DFT results

amorphous InGaZnO₄ with a low mass density of 5.24 g cm⁻³, O atom (neighbours Ga at 1.85 Å (which has 4 O), In at 2.07 Å (5 O), Zn at 2.07 Å (5 O)), undefected host, quenched structure no. 2
functional: HSE06 ΔSCF on r²SCAN geometries
remark: not checked against measurements; a learned potential made the glass
core-electron binding energy shift ΔCEBE of O 1s from the O mean in the defect-free film: -0.31 eV